half-Heusler ScNiSb (F-43m) by SevenNet-0 (machine-learned potential) → longitudinal speed of sound in a polycrystal 4.605 km/s, transverse speed of sound in a polycrystal 2.190 km/s, elastic Debye temperature 274.1 K
Co2 Ni3 Pd2 (Cm) by PBEsol → longitudinal speed of sound in a polycrystal 5.807 km/s, transverse speed of sound in a polycrystal 3.041 km/s, elastic Debye temperature 445.8 K
Al1 Ga2 P1 Sb2 (Imm2) by r2SCAN → longitudinal speed of sound in a polycrystal 4.977 km/s, transverse speed of sound in a polycrystal 2.903 km/s, elastic Debye temperature 324.4 K
C1 Fe1 Ir1 Mg1 Ru1 (Pmmm) by r2SCAN (remark: not the ground state) → longitudinal speed of sound in a polycrystal 5.705 km/s, transverse speed of sound in a polycrystal 2.949 km/s, elastic Debye temperature 419.9 K
F6 Sb1 Tl1 (R-3) by LDA → longitudinal speed of sound in a polycrystal 2.926 km/s, transverse speed of sound in a polycrystal 1.488 km/s, elastic Debye temperature 204.8 K
IrPd3 (Pm-3m) by PBEsol → longitudinal speed of sound in a polycrystal 5.071 km/s, transverse speed of sound in a polycrystal 2.567 km/s, elastic Debye temperature 352.4 K
Ge1 S4 Sc2 (Fd-3m), on the lattice of Sc2GeSe4 by SevenNet-0 (machine-learned potential) → longitudinal speed of sound in a polycrystal 3.841 km/s, transverse speed of sound in a polycrystal 1.310 km/s, elastic Debye temperature 148.7 K
Ga1 Ir1 Li1 Ni1 (F-43m), on the lattice of MgIrNiGa by PET-OMat-S (machine-learned potential) → longitudinal speed of sound in a polycrystal 3.997 km/s, transverse speed of sound in a polycrystal 2.220 km/s, elastic Debye temperature 306.7 K
Ca8 Rh1 (Fm-3m) by r2SCAN → longitudinal speed of sound in a polycrystal 3.901 km/s, transverse speed of sound in a polycrystal 2.058 km/s, elastic Debye temperature 201.8 K
Co3 Ni1 Si4 Ta2 (C222) by PBEsol → longitudinal speed of sound in a polycrystal 6.209 km/s, transverse speed of sound in a polycrystal 3.292 km/s, elastic Debye temperature 472.7 K
Cu4 Ga4 La3 (I-43m) by PET-OMat-S (machine-learned potential) → longitudinal speed of sound in a polycrystal 3.986 km/s, transverse speed of sound in a polycrystal 1.999 km/s, elastic Debye temperature 244.4 K
Be4FeGe (F-43m) by PET-OMat-S (machine-learned potential) → longitudinal speed of sound in a polycrystal 7.869 km/s, transverse speed of sound in a polycrystal 4.933 km/s, elastic Debye temperature 778.9 K
Co6 Ge1 Ni1 (P-6m2) by r2SCAN → longitudinal speed of sound in a polycrystal 5.279 km/s, transverse speed of sound in a polycrystal 2.272 km/s, elastic Debye temperature 343.5 K
Pb1 Pt1 Zr1 (F-43m) by HSE06 → longitudinal speed of sound in a polycrystal 4.242 km/s, transverse speed of sound in a polycrystal 2.278 km/s, elastic Debye temperature 269.2 K
Fe1 In1 Mn1 (Pnma) by r2SCAN → longitudinal speed of sound in a polycrystal 4.404 km/s, transverse speed of sound in a polycrystal 2.275 km/s, elastic Debye temperature 302.0 K
Cs2ThI6 (Fm-3m) by PET-OMat-S (machine-learned potential) → longitudinal speed of sound in a polycrystal 1.604 km/s, transverse speed of sound in a polycrystal 0.860 km/s, elastic Debye temperature 76.30 K
Cl3 K1 Zn1 (Pm-3m) by SevenNet-l3i5 (machine-learned potential) → longitudinal speed of sound in a polycrystal 4.446 km/s, transverse speed of sound in a polycrystal 2.398 km/s, elastic Debye temperature 274.1 K
LiLuRhSb (F-43m) by BLYP → longitudinal speed of sound in a polycrystal 3.903 km/s, transverse speed of sound in a polycrystal 2.019 km/s, elastic Debye temperature 253.3 K
NaCl-type RaO by PET-MAD-S 1.6 (machine-learned potential) → longitudinal speed of sound in a polycrystal 3.179 km/s, transverse speed of sound in a polycrystal 1.607 km/s, elastic Debye temperature 187.8 K
Al1 Fe1 Ru1 Ti1 (F-43m) by PET-OMat-S (machine-learned potential) → longitudinal speed of sound in a polycrystal 6.410 km/s, transverse speed of sound in a polycrystal 3.471 km/s, elastic Debye temperature 486.4 K
Co4 Ir1 Zr1 (F-43m) by PBEsol → longitudinal speed of sound in a polycrystal 5.596 km/s, transverse speed of sound in a polycrystal 2.861 km/s, elastic Debye temperature 411.6 K
Sc2Ni2S7 (Fd-3m) by PET-OMAD-S (machine-learned potential) → longitudinal speed of sound in a polycrystal 6.237 km/s, transverse speed of sound in a polycrystal 2.909 km/s, elastic Debye temperature 379.9 K
TaCo3 (Pmmn) by PBEsol → longitudinal speed of sound in a polycrystal 5.482 km/s, transverse speed of sound in a polycrystal 2.938 km/s, elastic Debye temperature 430.4 K
Ba2 Cd1 O6 Se1 (Fm-3m) by LDA → longitudinal speed of sound in a polycrystal 5.795 km/s, transverse speed of sound in a polycrystal 3.287 km/s, elastic Debye temperature 458.0 K